At the r²SCAN level, tetragonal Sr4Zn3In (I4/mmm) shows a minimum Sr–Zn interatomic distance of 3.37 Å and a minimum Sr–In interatomic distance of 3.43 Å.
According to r2SCAN+rVV10, tetragonal Sr8Sb5At (I-4) has a minimum Sr–Sb interatomic distance of 3.26 Å and a minimum Sr–At interatomic distance of 3.50 Å.
At the r²SCAN level, Sc6P5Cl (C2/m) shows a minimum Sc–P interatomic distance of 2.54 Å and a minimum Sc–Cl interatomic distance of 2.79 Å.
At the r²SCAN level, orthorhombic RbCaCuF6 (Imma) shows a minimum Cu–F interatomic distance of 1.87 Å, a minimum Ca–F interatomic distance of 2.20 Å and a minimum Rb–F interatomic distance of 2.87 Å.
At the r²SCAN level, tetragonal V2MoAl (P4_2/mmc) shows a shortest V–V bond length of 2.40 Å, a shortest Mo–Mo bond length of 2.45 Å and a minimum V–Al interatomic distance of 2.69 Å.
According to r2SCAN+rVV10, Cs3HoY2S6 (C2/m) has a minimum Ho–S interatomic distance of 2.75 Å, a minimum Y–S interatomic distance of 2.77 Å and a minimum Cs–S interatomic distance of 3.45 Å.
According to r²SCAN, Ta5VRu6 (Immm) has a minimum Ta–Ru interatomic distance of 2.62 Å and a minimum V–Ru interatomic distance of 2.79 Å.
At the r²SCAN level, KMgGaF6 (Imma) shows a minimum Ga–F interatomic distance of 1.87 Å, a minimum Mg–F interatomic distance of 1.93 Å and a minimum K–F interatomic distance of 2.70 Å.
According to r²SCAN, orthorhombic Nb2Cr3Si3 (Amm2) has a shortest Cr–Cr bond length of 2.41 Å, a minimum Cr–Si interatomic distance of 2.50 Å and a minimum Nb–Si interatomic distance of 2.54 Å.
According to r2SCAN+rVV10, FrICl6 (R-3m) has a minimum I–Cl interatomic distance of 2.49 Å and a minimum Fr–Cl interatomic distance of 3.64 Å.
According to r²SCAN, tetragonal Ca2Ni3IrSi4 (P-4m2) has a minimum Ni–Si interatomic distance of 2.32 Å, a minimum Ir–Si interatomic distance of 2.38 Å and a minimum Ca–Ni interatomic distance of 3.00 Å.
According to r2SCAN+rVV10, orthorhombic SnSe2 (Ibam) has a minimum Sn–Se interatomic distance of 2.55 Å.
According to r²SCAN, CaGa (Cmcm) has a shortest Ga–Ga bond length of 2.66 Å and a minimum Ca–Ga interatomic distance of 3.13 Å.
According to r²SCAN, cubic LiBa2PuO6 (Fm-3m) has a minimum Pu–O interatomic distance of 2.00 Å, a minimum Li–O interatomic distance of 2.17 Å and a minimum Ba–O interatomic distance of 2.95 Å.
At the r2SCAN+rVV10 level, triclinic TaSe2Br2 (P-1) shows a shortest Se–Se bond length of 2.30 Å, a minimum Ta–Se interatomic distance of 2.61 Å and a minimum Ta–Br interatomic distance of 2.75 Å.
At the r2SCAN+rVV10 level, monoclinic Y6SnAs2Se3 (C2/m) shows a minimum Y–As interatomic distance of 2.84 Å, a minimum Y–Se interatomic distance of 2.90 Å and a minimum Y–Sn interatomic distance of 2.95 Å.
At the r²SCAN level, tetragonal In2GaSn (P4/mmm) shows a minimum Ga–Sn interatomic distance of 3.09 Å and a shortest In–In bond length of 3.09 Å.
At the r²SCAN level, CoNi2GeH (P4/mmm) shows a minimum Ni–H interatomic distance of 1.78 Å, a minimum Co–H interatomic distance of 1.83 Å and a minimum Co–Ge interatomic distance of 2.51 Å.
At the r²SCAN level, Mg4PdSn (C2/c) shows a minimum Mg–Pd interatomic distance of 2.64 Å and a minimum Mg–Sn interatomic distance of 2.98 Å.
At the r²SCAN level, tetragonal Hf10CuSb5 (I422) shows a minimum Cu–Sb interatomic distance of 2.77 Å, a shortest Hf–Hf bond length of 2.77 Å, a minimum Hf–Cu interatomic distance of 2.86 Å and a minimum Hf–Sb interatomic distance of 2.90 Å.
According to r²SCAN, orthorhombic Sr2Rh5B4 (Fmmm) has a minimum Rh–B interatomic distance of 2.13 Å and a minimum Sr–B interatomic distance of 3.06 Å.
According to r²SCAN, orthorhombic Nb5Pd (Cmmm) has a shortest Nb–Nb bond length of 2.76 Å and a minimum Nb–Pd interatomic distance of 2.82 Å.
At the r2SCAN+rVV10 level, monoclinic Rb6Au3ICl2 (C2/m) shows a minimum Rb–Cl interatomic distance of 3.28 Å, a minimum Rb–Au interatomic distance of 3.34 Å and a minimum Rb–I interatomic distance of 3.51 Å.
At the r²SCAN level, orthorhombic ScPdAg (Cmcm) shows a minimum Sc–Pd interatomic distance of 2.70 Å and a minimum Pd–Ag interatomic distance of 2.90 Å.
At the r²SCAN level, tetragonal DyRu2P2 (I4/mmm) shows a minimum Ru–P interatomic distance of 2.34 Å and a minimum Dy–P interatomic distance of 3.09 Å.
At the r²SCAN level, trigonal Hf3V8W (P3m1) shows a shortest V–V bond length of 2.49 Å, a minimum V–W interatomic distance of 2.87 Å and a minimum Hf–V interatomic distance of 2.88 Å.
At the r²SCAN level, tetragonal W2Co (I4/mcm) shows a shortest Co–Co bond length of 2.38 Å and a minimum W–Co interatomic distance of 2.53 Å.
At the r²SCAN level, orthorhombic Sc2Pd5Ag (Pbam) shows a minimum Sc–Pd interatomic distance of 2.75 Å and a minimum Pd–Ag interatomic distance of 2.78 Å.
According to r²SCAN, cubic NaPdH3 (Pm-3m) has a minimum Pd–H interatomic distance of 1.79 Å and a minimum Na–H interatomic distance of 2.53 Å.
According to r²SCAN, tetragonal MgRh2Bi (I4/mmm) has a minimum Mg–Rh interatomic distance of 2.81 Å and a minimum Rh–Bi interatomic distance of 2.81 Å.
According to r²SCAN, monoclinic Mg6AgIn3 (P2_1/m) has a minimum Mg–Ag interatomic distance of 2.94 Å, a shortest Mg–Mg bond length of 3.03 Å and a minimum Mg–In interatomic distance of 3.08 Å.
At the r²SCAN level, CaNiGe3 (I4mm) shows a minimum Ni–Ge interatomic distance of 2.30 Å and a minimum Ca–Ge interatomic distance of 3.12 Å.